[r2SCAN+rVV10] MgScGaCl6 in P-31c: Cl NQR frequency ν_NQR (highest line) = 5.73 MHz
[r2SCAN+rVV10] cubic Cs2SrCaBr6 in Fm-3m, #225: Br NQR frequency ν_NQR (highest line) = 20.4 MHz
[r2SCAN+rVV10] hexagonal Ca2Sn3Bi3 in P-62m, #189: Bi NQR frequency ν_NQR (highest line) = 45.1 MHz
[r2SCAN+rVV10] cubic Cs2ScInI6 in Fm-3m, #225: I NQR frequency ν_NQR (highest line) = 117 MHz
[r2SCAN+rVV10] cubic Fr2RbYBr6 in Fm-3m, #225: Br NQR frequency ν_NQR (highest line) = 20.4 MHz
[r²SCAN] Ba2CePtO6 in Fm-3m: O NQR frequency ν_NQR (highest line) = 1.81 MHz
[r2SCAN+U] LaMn3Cr4O12 in Im-3: O NQR frequency ν_NQR (highest line) = 1.03 MHz
[r2SCAN+rVV10] cubic Rb2CuSbCl6 in Fm-3m, #225: Cl NQR frequency ν_NQR (highest line) = 13.4 MHz
[r²SCAN] cubic LiRa4Sb3O12 in Im-3m, #229: Sb NQR frequency ν_NQR (highest line) = 122 MHz
[r²SCAN] cubic KCaIrH6 in F-43m, #216: H NQR frequency ν_NQR (highest line) = 0.060 MHz
[r²SCAN] cubic Ba2BiSbO6: O NQR frequency ν_NQR (highest line) = 1.64 MHz
[r²SCAN] cubic LiSrIrH6 in F-43m, #216: H NQR frequency ν_NQR (highest line) = 0.065 MHz
[r²SCAN] cubic Ba2ScRhO6 in Fm-3m, #225: O NQR frequency ν_NQR (highest line) = 1.50 MHz
[r²SCAN] Ag3AsO4 in P-43n: O NQR frequency ν_NQR (highest line) = 2.14 MHz